{"formula": "InGaZnO4 in the amorphous phase", "case": "Zn atom (bonded to 4 O; 3.13 Å from the defect) at an O vacancy holding one H (charge -1; as H on metal; the missing O was bonded to 1 In, 2 Ga and 1 Zn; nearest metals Ga at 2.0 Å, Zn at 2.0 Å, Ga at 2.2 Å, In at 2.4 Å and Zn at 3.3 Å)", "xc": "LAK on r²SCAN geometries", "remark": "such values missed their lab check; a learned potential made the glass; it may ionize in a larger cell; metals trap two of the electrons, and in HSE06 such forms are almost never as stable as charge +1; the sign means little, as η is near 1", "QCC C_Q for Zn-67 [MHz]": -18.0}